ordered In0.5Al0.5N in R3m by PBEsol -> lowest zone-centre optic mode frequency (negative when imaginary) 63.06 cm-1, Tr(κL)/3 at 300 K 53.41 W/(m·K), basal-plane (⊥ c) lattice thermal conductivity at T = 300 K 67.79 W/(m·K), κl,avg (300 K, no isotope scattering) 53.71 W/(m·K)
MgB2 in P6/mmm, on the lattice of LuB2 by PBEsol -> lowest zone-centre optic mode frequency (negative when imaginary) 272.7 cm-1